Ti diffusion along the Σ3 (110) twist grain boundary in bcc Mo by DFT-PBEsol (remark: the same calculation in r2SCAN missed its lab check) => migration barrier of the pair of substitutional Ti and a vacancy on Mo sites (along [1-12]) 1.24 eV, migration barrier of the pair of substitutional Ti and a vacancy on Mo sites (along [1-1-1]) 1.00 eV